Calculated properties

With r2SCAN meta-GGA, we obtain for a hole trapped by its own lattice distortion in Bi1 O11 Sr2 V3 [P-1, no. 2] a trapping energy of 0.57 eV, a level above valence band of 1.42 eV and a distortion energy of 0.85 eV.